Computed values

## B₃NPAs (#156)
PET-OMat-S (machine-learned potential) results
lowest Γ-point phonon frequency excluding acoustic modes (imaginary reported as negative): 163.1 cm-1

## Al₄Se₃S (#156), keeping the Ga₄Se₃S lattice
PBE+D3(BJ) results
lowest Γ-point phonon frequency excluding acoustic modes (imaginary reported as negative): 26.70 cm-1

## Al₂PAs (#31)
LDA results
lowest Γ-point phonon frequency excluding acoustic modes (imaginary reported as negative): 87.88 cm-1

## Al₆P₂As₃Sb (#8), [001] axis strained by +1.6%, remaining dimensions unchanged
GGA-PBE results
lowest Γ-point phonon frequency excluding acoustic modes (imaginary reported as negative): 76.31 cm-1

## yttrium oxide (Y₂O₃) (#167)
GGA-PBE results
lowest Γ-point phonon frequency excluding acoustic modes (imaginary reported as negative): 143.5 cm-1

## Ga₄P₂AsSb (#25)
GFN1-xTB (tight binding) results
lowest Γ-point phonon frequency excluding acoustic modes (imaginary reported as negative): 36.16 cm-1

## Ni₂CoPt₃Fe₂ (#25)
SevenNet-0 (machine-learned potential) results
lowest Γ-point phonon frequency excluding acoustic modes (imaginary reported as negative): 61.46 cm-1

## AgNiAsBr (R3m)
PET-OMat-S (machine-learned potential) results
lowest Γ-point phonon frequency excluding acoustic modes (imaginary reported as negative): 46.50 cm-1

## SnSiO₄ (#65), (010) biaxial strain, ε = -1%
rigid-ion Morse (force field) results
lowest Γ-point phonon frequency excluding acoustic modes (imaginary reported as negative): -197.8 cm-1

## OsAl2 (I4/mmm)
r²SCAN results
lowest Γ-point phonon frequency excluding acoustic modes (imaginary reported as negative): 256.6 cm-1

## MoSeTe (#160)
rev-vdW-DF2 results
lowest Γ-point phonon frequency excluding acoustic modes (imaginary reported as negative): 134.1 cm-1

## GaIn₃Se₃S, nanosheet, +1.5% in-plane biaxial strain
PET-OMAD-S (machine-learned potential) results
lowest Γ-point phonon frequency excluding acoustic modes (imaginary reported as negative): 39.26 cm-1

## Ti₂ZrN₃ (#10)
PET-OMAD-S (machine-learned potential) results
lowest Γ-point phonon frequency excluding acoustic modes (imaginary reported as negative): 156.6 cm-1

## In₄TeSe₂S (#156)
PBE+D4 results
lowest Γ-point phonon frequency excluding acoustic modes (imaginary reported as negative): 18.88 cm-1

## wurtzite mercury selenide
WC results
lowest Γ-point phonon frequency excluding acoustic modes (imaginary reported as negative): 19.41 cm-1

## LaCu2 (P6/mmm), at 2 GPa
PET-OMat-S (machine-learned potential) results
lowest Γ-point phonon frequency excluding acoustic modes (imaginary reported as negative): 118.9 cm-1

## LiSbSeTe (#156)
SevenNet-l3i5 (machine-learned potential) results
lowest Γ-point phonon frequency excluding acoustic modes (imaginary reported as negative): 50.33 cm-1

## TiZr₂NbO₈ (#12)
MACE-MPA-0 (machine-learned potential) results
lowest Γ-point phonon frequency excluding acoustic modes (imaginary reported as negative): -94.30 cm-1

## CdAu₄Na₂S₄ (#72)
PET-MAD-S 1.6 (machine-learned potential) results
lowest Γ-point phonon frequency excluding acoustic modes (imaginary reported as negative): 29.24 cm-1

## CdZnS2 (R3m)
GGA-PBEsol results
lowest Γ-point phonon frequency excluding acoustic modes (imaginary reported as negative): 55.24 cm-1

## CdRbSb (#129), +2.4% biaxial strain in (001), no Poisson relaxation
LDA results
lowest Γ-point phonon frequency excluding acoustic modes (imaginary reported as negative): 41.86 cm-1

## HgMg₃S₄ (#156)
PET-OMat-S (machine-learned potential) results
lowest Γ-point phonon frequency excluding acoustic modes (imaginary reported as negative): 35.34 cm-1

## Sn₂C₃Si₃ (#6)
PET-OMat-S (machine-learned potential) results
lowest Γ-point phonon frequency excluding acoustic modes (imaginary reported as negative): 28.69 cm-1

## ScSn2TaO6 (Pmm2)
SevenNet-0 (machine-learned potential) results
lowest Γ-point phonon frequency excluding acoustic modes (imaginary reported as negative): -126.6 cm-1